Calculated properties

DFT-HSE06 run on BaThSb2 [R-3m] (remark: doubtful: it includes the strain energy of another functional's geometry) finished: E_f = -1.23 eV/atom
DFT-PBEsol run on Ti4Hf2Ir4Co2Al3Ga [Fmm2] finished: E_f = -0.64 eV/atom
r2SCAN+SOC run on hexagonal indium(I) selenide (In2Se) [P63/mmc], Pb_In center, 1 of 16 replaced finished: mean density of states in a window of roughly ±0.4 eV centred on E_F = 0.327 states/eV per atom
DFT-HSE06 run on (11-20) hexagonal As1 Fr1 Zn1 surface [P-6m2], thickness t = 8.5 Å finished: specific surface energy = 0.25 J m⁻²
DFT-r2SCAN run on (11-20) trigonal Cd1 Cl6 K1 Sb1 surface [P312], thickness t = 10.3 Å finished: specific surface energy = 0.16 J m⁻²
DFT-HSE06 run on rhombohedral Co3 Pt1 Sc2 [R-3m], Zn_Co center, 16.7% Zn substitution finished: mean density of states in a window of roughly ±0.4 eV centred on E_F = 0.421 states/eV per atom, spin polarisation of the electronic states near the Fermi level = -3.60 %, net spin magnetisation per cell = 6.824 μB, maximum atom-resolved spin moment = 2.014 μB
OFR2 run on Rh7Pd [Fm-3m], Li substituting for Pd, 1 in 4 (remark: doubtful: it includes the strain energy of another functional's geometry) finished: substitutional energy = -0.47 eV
GFN1-xTB (tight binding) run on hexagonal zirconium diselenide (ZrSe2) [P63/mmc], neutral V_Se center (site 2 of 2), calculated in a cell of 36 atoms finished: theoretical largest eigenvalue gap in the neighborhood of the Fermi level = 0.277 eV, theoretical energy of the lowest unoccupied state relative to the highest occupied state = 0.000 eV [observed: undoped ZrSe2 (1T, P-3m1): band gap 1.1 eV]
DFT-r2SCAN run on RbFeO6I [P312], neutral I interstitial, 27-atom cell finished: largest displacement of a host atom = 0.433 angstrom
HSE06+D3(BJ) run on rhombohedral H1 Ta1 Te2 [R3m], neutral H_i center, 28-atom supercell, referenced to the pure elements (remark: doubtful: it includes the strain energy of another functional's geometry) finished: ΔE_f = 2.02 eV
DFT-r2SCAN run on Nb2 Pt1, (101) surface slab, thickness ≈ 12 Å finished: mean density of states in a window of roughly ±0.2 eV centred on E_F = 0.982 states/eV per atom
MACE-MPA-0 (machine-learned potential) run on rhombohedral Bi2 Cs2 K2 Li1 Rb1 [R3m] finished: S-wave velocity of the polycrystalline material = 1.160 km/s, Debye temperature (elastic) = 109.5 K
SG4 run on orthorhombic Ag2 Ca3 Zn1 [Cmmm], neutral V_Ag center, calculated in a cell of 24 atoms finished: mean density of states in a window of roughly ±0.4 eV centred on E_F = 0.728 states/eV per atom
DFT-PBEsol run on rhombohedral Cu2 In1 Ir1 Sc4 [R-3m] finished: incompressibility = 106 GPa
HISS run on CdHg2Zn2Te5 [I-4m2], (100) surface, 8.9 Å film finished: theoretical bandgap energy = 1.96 eV
PET-OMAD-S (machine-learned potential) run on InAl3P3Sb [R3m] finished: E_f = -0.31 eV/atom
DFT-r2SCAN run on ScIn2CrO6 [R3], Ga substituting for In (site 2 of 2), 1 in 8 finished: substitutional energy = -0.23 eV
OFR2 run on monoclinic Cd3 S2 Se1 Te3 Zn3 [Cm] finished: directional harmonic mean hole mass ⟨1/m_h*⟩⁻¹ = 0.236 m_0, mixing energy relative to Cd6S2SeTe3 and Zn6S2SeTe3 in the Cm structure = 1.711 meV atom⁻¹
optPBE-vdW run on tetragonal Ag1 C1 Ca2 Ni1 [P4/mmm] finished: mean density of states in a window of roughly ±0.4 eV centred on E_F = 0.398 states/eV per atom
DFT-PBEsol run on monoclinic Ga2 In3 P5 [C2], neutral Ga_P center (site 3 of 3), 30-atom supercell, referenced to the pure elements finished: ΔE_f = 2.37 eV
MACE-MPA-0 (machine-learned potential) run on Pt4GaSn [P4/mmm] finished: E_f = -0.44 eV/atom
DFT-r2SCAN run on monoclinic Hg2 Pb4 Sn1 Te8 Zn1 [C2/m] finished: crystallographic density D_x = 8.056 g/cm3, average nearest-neighbor distance = 3.083 angstrom, lattice parameter a = 15.44 angstrom, b lattice parameter = 8.894 angstrom, c-axis length = 8.917 angstrom, lattice parameter β (conventional cell) = 125.0 deg
DFT-r2SCAN run on (100) orthorhombic Cr1 Mn1 O8 Sb2 surface [Cmmm], thickness t = 9.6 Å (remark: not the ground state) finished: mean density of states in a window of roughly ±0.2 eV centred on E_F = 0.273 states/eV per atom, spin polarisation of the electronic states near the Fermi level = 63.63 %, maximum atom-resolved spin moment = 3.548 μB
HSEsol run on rhombohedral Ga5 N1 Sr6 [R-3c], Fe_Ga center (3-fold site), 1 of 10 replaced finished: net spin magnetisation per cell = 1.579 μB, maximum atom-resolved spin moment = 3.047 μB